Q: What does PBEsol give for Sb_6/Si(100)-p(2×2), clean, asymmetric dimers (lowest-energy structure found, unreacted with the surface) (remark: the same calculation in r2SCAN+rVV10 missed its lab check; the intact adatom is only metastable)?
A: The cluster binding energy per atom vs. separated adatoms on the surface (positive = bound) is 0.48 eV and the ΔE for detaching one adatom to infinite separation on the surface is 1.48 eV.

Task: estimate the PBEsol ΔSCF on r2SCAN+rVV10 geometries result for an F atom (bonded to C; one of 2 alike) of intact adsorbed CHF3 on TiO2(101) (anatase, clean surface) (areal coverage of 0.86 per square nanometer) (remark: not checked against measurements).
Answer: F 1s XPS chemical shift referenced to the F atom bonded to C in the free CHF3 molecule -0.92 eV

Q: What does r2SCAN+rVV10 give for the etch step *NH + HF(g) → F (on 1 Zr) + *NH-H (HF splitting its H-F bond; once the site has reacted with 1 HF) on clean ZrN(100) slab (surface unit cell of 1.36 nm²)?
A: The ΔZPE of activation from the adsorbed state is -0.01 eV, the change in zero-point energy from the separated reactants to the transition state is 0.03 eV, the ΔZPE of adsorption before reaction is 0.03 eV and the ZPVE correction to ΔE_rxn (product relative to separated reactants) is 0.15 eV.

Q: What does ωB97M-V/SMD//B3LYP-D4 give for the second intermediate in the aqueous cleavage of the Si-N bond of Si(OSiH3)2(NH2)-NHSiH3 (a cluster model of silicon oxynitride) by HF with HCl (3 further explicit waters, etchant at 1 mol/L, its parts already together, associative path; at this point: adduct)?
A: The Wiberg bond order between the central Si and the leaving N is 0.56, the net atomic charge of the silicon centre from intrinsic atomic orbitals is 1.87 e, the partial charge on the leaving nitrogen from intrinsic atomic orbital analysis is -0.97 e and the WBI of the newly formed Si–F bond is 0.49.

Q: What does transition-state theory on RPBE with r2SCAN+rVV10's prefactor give for a single V atom adsorbed on Al(100) (remark: the same calculation in r2SCAN+rVV10 missed its lab check on barriers)?
A: The hopping rate per path in the easiest direction at 25 °C is 0.15 s⁻¹, the hopping rate per path in the easiest direction at 100 °C is 77 s⁻¹, the hopping rate per path in the easiest direction at 250 °C is 94000 s⁻¹ and the hopping rate per path in the easiest direction at 400 °C is 4.8e+06 s⁻¹.

Q: What does BEEF-vdW on rev-vdW-DF2 geometries give for an ordered monolayer of the alkyne C8H6 (R-C≡CH → RCC* + ½ H2, R = phenyl) on clean Ag(111) single-crystal surface (remark: this kind of calculation missed its lab check)?
A: The molecular areal density of lowest energy per molecule (candidates 3.47, 3.97 and 4.63) is 4.63 molecules/nm².

Task: estimate the PBEsol ΔSCF on HSE06 geometries result for a Si atom (bonded to 3 Si at 2.34 to 2.40 Å; 3.5 Å from the defect's centre; 7.6 Å into the Si from the interface) at a Si vacancy (charge -2; 7.7 Å into the Si from the interface) in a stack of SiO2/Si(001) under 1.5% biaxial compressive strain (remark: atoms' shifts narrowly missed their lab check; one small model of the interface; the frozen core made Si's shifts 12% too large in test molecules).
Answer: E_B(Si 2p, with defect) − E_B(Si 2p, same atom without defect) -0.90 eV, Si 2p chemical shift due to initial-state effects, relative to the same atom in the defect-free system -0.73 eV and final-state (screening) contribution to the Si 2p binding energy shift relative to the same atom in the defect-free structure -0.17 eV

Task: estimate the DD-RSH-CAM + a hydrogenic model with r2SCAN's band mass result for Sn on Al's site in Al2SbAs (P-4m2) (an ordered alloy) (remark: spin-orbit coupling matters here, and is left out; this method missed its lab check).
Answer: ε(+1/0) − E_v 1.40 eV and E_c − ε(+1/0) 0.02 eV

Q: What does LAK on r2SCAN geometries give for an O atom (bonded to 4 Zn; 3.11 Å from the defect) at an O vacancy holding one H (charge +1; as H on metal; the missing O was bonded to 2 Ga and 2 Zn; nearest metals Ga at 1.8 Å, Ga at 2.1 Å, Zn at 2.4 Å, Zn at 2.4 Å and Zn at 3.5 Å) in amorphous oxide of Ga and Zn in the atomic ratio 1:1 (remark: such values missed their lab check; a learned potential made the glass)?
A: The C_Q (e²qQ/h) of ¹⁷O is -1.10 MHz.

Task: estimate the finite-field PBEsol result for those unreacted Si-H bonds that were held in place (3 per cell) around the step SiH2(g) + H* → SiH3* (at a surface Si atom at a step's edge; with very narrow terraces) on bilayer-stepped, H-terminated 4H-SiC(000-1) (2.6 nm² supercell) (remark: not checked against measurements; each bond is taken as a local mode).
Answer: summed IR stretch intensity (before the step, E ⊥ surface) 17 km/mol

Q: What does PBEsol ΔSCF on r2SCAN+rVV10 geometries give for an O atom (in a molecule with no bond to the surface; bonded to C; accepting an H bond from N) of intact adsorbed acetic acid on amorphous Si3N4 surface with 4.3 NH2 and 4.3 NH groups per nm² (areal coverage of 0.86 per square nanometer) (remark: its lab check passed, but had no case like this; one small patch, and a learned potential made the glass; the surface is metastable, as it has a lower form)?
A: The E_B(O 1s) (adsorbate-free surface E_vac = 0, calibrated to one experimental line) is 535.97 eV.

Task: estimate the rev-vdW-DF2 on r2SCAN+rVV10 geometries result for the reaction Si-Si + CH3OH → Si-OCH3 + H-Si of one molecule with one Si-Si bond in non-crystalline SiC hydrogenated to 42 at.% H (cell formula Si40C44H60) (cleaving one typical 2.47 Å bond, attacked Si center with 3 C and 1 Si ligands, leaving Si with 3 C and 1 Si, angles to the bond at the leaving atom 101°, 110° and 119°) (remark: not checked against measurements; the glass is a bond-switching model).
Answer: ΔE(free molecule + empty glass → pre-reaction complex) 2.05 eV

Q: What does PBEsol on r2SCAN geometries give for sodium diffusing by the vacancy mechanism in OsAl (Pm-3m, No. 221) (Os-site substitutional–vacancy pair, vacancy also on the Os site) (remark: the same calculation in r2SCAN missed its lab check; an upper bound)?
A: The activation energy of diffusion at a fixed vacancy concentration is 2.67 eV.

Q: What does HSE06 on r2SCAN geometries give for GaP (F-43m, No. 216) (sheared along [11-2] on (111), cell otherwise free to relax) (remark: on a coarse k-mesh that may miss the band edges)?
A: The band-gap energy at the highest point of the r2SCAN stress–strain curve is 0.00 eV.

Q: What does r2SCAN give for an In atom (bonded to 6 O; 3.65 Å from the defect) at an O vacancy holding one H (charge -1; as H on metal; the missing O was bonded to 1 In and 2 Ga; nearest metals Ga at 1.7 Å, In at 1.8 Å, Ga at 2.1 Å, Ga at 3.0 Å and Ga at 3.5 Å) in amorphous phase of In-Ga-Zn-O with 2:3:1 cation stoichiometry (remark: not checked against measurements; a learned potential made the glass; the structure isn't a minimum in HSE06; metals trap two of the electrons, and in HSE06 such forms are almost never as stable as charge +1; includes a lasting rearrangement of the glass; without the cell's charged background, about 0.2 eV higher per unit of positive charge; with the core hole its sign may differ)?
A: The initial-state In 1s binding energy relative to the average for indium in the defect-free film is 0.15 eV and the initial-state chemical shift of the In 1s XPS binding energy from the same atom's defect-free value is 0.40 eV.

Q: What does DD-r2SCAN + one-dimensional multiphonon theory with HSE06 coupling give for the V_La defect in rhombohedral LaAlO3 (R-3c, No. 167) (total spin moment of 5 μB in the +2 charge state and 4 μB in the +1 charge state) (remark: a real capture probably passes through an excited state; the carrier changes its orbital on the way; from an extrapolated curve; such values missed their lab check badly, and real capture can be far faster)?
A: The direct multiphonon-emission cross section for valence-band hole capture at 300 K, q = +1 is 3.3e-17 cm².